Formula; Space group; Theory; Volume [Å³ per atom]
TiCsS2; R3m, rhombohedral; hybrid DFT (HSE06); 24.4